First-principles data

Q: What does SevenNet-l3i5 (machine-learned potential) give for Ti3VB4 (Cm) (+0.75% uniaxial strain along [100])?
A: The mean atomic volume is 10.1 Å³ per atom.

Q: What does HSE06 give for La3Cu2 (I4/mmm) (remark: without LO-TO splitting)?
A: The highest optical phonon frequency at Γ is 111 cm⁻¹.

Q: What does PBEsol+DMFT give for CrSeS (P3m1, trigonal)?
A: The largest persistent d-electron local moment in the paramagnet is 2.530 Bohr magnetons and the maximum equal-time d-shell moment is 2.952 Bohr magnetons.

Task: estimate the HSE03+SOC result for InGa3Al3P7 (R3m).
Answer: mean atomic volume 21.2 Å³ per atom

Q: What does PET-OMat-S+D3(BJ) (machine-learned potential) give for Cd2Hg3Te5 (I-4m2, tetragonal)?
A: The mean atomic volume is 35.0 Å³ per atom.

Q: What does PBEsol give for TaNbC2 (C2/m, monoclinic) (C2/m atomic arrangement)?
A: The average DOS within approximately ±0.4 eV of the Fermi level is 0.335 states/eV per atom and the energy per atom referenced to the Cm atomic arrangement is 0.650 meV per atom.

Q: What does LAK give for Si2Se3 (P-31m, trigonal) (lattice fixed to that of Si2Te3)?
A: The average DOS within approximately ±0.2 eV of the Fermi level is 0.510 states/eV per atom.

Task: estimate the SCAN result for Pt5NiAg4 (P4/mmm, tetragonal).
Answer: ΔE_f -0.01 eV atom⁻¹